Simulation summary

Compound, Symmetry, Functional, Result
HfTiF8, Cmmm, r²SCAN+rVV10, minimum optical vibrational frequency -83 cm⁻¹; maximum zone-center phonon frequency with LO-TO splitting 806 cm⁻¹
Mn2ThSe4, #97, DFT-HSE06, theoretical direct band gap 1.92 eV
NaC4N3 (NaTCM), #182, DFT-r2SCAN, magnetic moment per atom 0.00 μ_B/atom
SmRhSi3, #107, DFT-r2SCAN, cell volume per atom 17.2 A^3/atom